Calculated properties

TM predicts that the (110) cubic CoFe surface (Pm-3m, #221) (5.9 Å thick layer) has a density of states within about 0.2 eV of the Fermi level of 0.654 states/eV per atom, a spin polarisation near the Fermi level of -60.49 % and a largest spin moment on one atom of 2.874 μB.